First-principles data

Crystal  Symmetry  Theory  Result
CH6B6As  P-3m1  DFT-r2SCAN  ΔEf -0.24 eV atom⁻¹
copper(I) tetrabromoaluminate  P-42c  HSE06+D3  ΔEf -0.96 eV atom⁻¹
NaScTi2O6  Pc  HSE06, on the structure from r2SCAN, of the electrons alone, at long wavelengths  HSE06 refractive index 2.257; HSE06 birefringence 0.074
KTlBi2S4  P2/m  G0W0 with spin-orbit coupling  calculated energy gap 0.79 eV